Computed values

## orthorhombic YAlSi [#63], r2SCAN-relaxed structure, a < c < b
LAK + Boltzmann transport with a constant mean free path results
remark: not checked against measurements
transverse orbital magnetoresistance Δρ/ρ (averaged over three axes, with field times mean free path at 100 T nm): 1.3 %
transverse orbital magnetoresistance Δρ/ρ (averaged over three axes, with field times mean free path at 1000 T nm): 38 %
longitudinal orbital magnetoresistance Δρ/ρ (averaged over three axes, with field times mean free path at 100 T nm): 0.45 %
longitudinal orbital magnetoresistance Δρ/ρ (averaged over three axes, with field times mean free path at 1000 T nm): 15 %

## Hf0.5Zr0.5O2 (polar orthorhombic Pca2₁) doped with Gd on 6.25% of the cation sublattice and charge-balanced by vacancies on 1.56% of O sites, film orientation (111), -3% biaxial strain, Hf15Zr15Gd2O63 simulation cell, one quasi-random structure
r2SCAN results
remark: not checked against measurements
mean static permittivity (at fixed strain): 23.7
static permittivity normal to the film (at fixed strain): 24.9
mean optical permittivity: 4.82
static permittivity along the long axis a (at fixed strain): 19.8
static permittivity along b (at fixed strain): 23.8
static permittivity along the polar axis c (at fixed strain): 27.5